DFT results

| Compound | Space group | System | Method | Theoretical smallest direct gap [eV] |
|---|---|---|---|---|
| GaAlN2 | P3m1 | - | HSE06@PBE | 3.971 |
| PbRb2O3 | Cmc21 | under biaxial strain of -3% in the (001) plane | HSE06@PBE | 2.767 |